Computed values

Task: estimate the RPBE on r2SCAN geometries result for Ni on the N site in tantalum nitride (TaN) (P-62m, #189) (chemical-potential range limited by precipitation of the pure elements or by vacancies forming spontaneously, without other compounds as competing phases) (remark: not checked against measurements; may not be converged with the cell's size).
Answer: Ni impurity formation energy in the Ta-rich limit, referenced to bulk Ni 3.58 eV and Ni impurity formation energy in the N-rich limit, referenced to bulk Ni 5.54 eV